HSE06 on r2SCAN+rVV10 geometries predicts that 2H-WS<sub>2</sub> (P63/mmc) with a substitutional N_S density of 7.7×10²⁰ cm⁻³ (2.08% of the S sublattice) (layered crystal in bulk form, neutral dopant superlattice, r2SCAN+rVV10 cell parameters of the undoped host, SOC excluded) (remark: not checked against measurements; its carriers are neither clearly free nor bound) has a shift of the conduction band edge on doping (aligned at the host's cores) of 0.072 eV, a spectral weight kept by the conduction band edge of 95 % and a share of the conduction band edge on N of 0.3 %. LAK on r2SCAN geometries gives 4H-SiC (space group P6₃mc) with 0.781% of the C atoms replaced by B (3.8×10²⁰ cm⁻³) (periodic supercell, dopant charge state q = 0, k site next to 4 Si, undoped r2SCAN cell parameters, site point group 3m, SOC not included) (remark: not checked against measurements; another form is close in energy, and other methods may prefer it; its carriers are neither clearly free nor bound) a shift of the conduction band edge on doping (aligned at the host's cores) of 0.021 eV, a spectral weight kept by the conduction band edge of 99 %, a share of the conduction band edge on B of 0.3 % and a spin splitting of the conduction band edge (minority minus majority) of 0.001 eV. LAK on r2SCAN geometries predicts that P63mc ZnO containing 2.6×10²¹ cm⁻³ of Se_O substitutional defects (6.25% of O sites) (periodically doped with neutral impurities, r2SCAN cell parameters from before doping, excluding SOC) (remark: not checked against measurements) has a shift of the conduction band edge on doping (aligned at the host's cores) of 0.195 eV, a spectral weight kept by the conduction band edge of 91 % and a share of the conduction band edge on Se of 2.3 %. HSE06 on r2SCAN geometries gives P63mc GaN containing 2.7×10²¹ cm⁻³ of Si_N substitutional defects (6.25% of N sites) (periodically doped with neutral impurities, r2SCAN cell parameters from before doping, excluding SOC) (remark: not checked against measurements) a shift of the conduction band edge on doping (aligned at the host's cores) of 0.085 eV, a spectral weight kept by the conduction band edge of 82 %, a share of the conduction band edge on Si of 0.9 % and a spin splitting of the conduction band edge (minority minus majority) of 0.024 eV.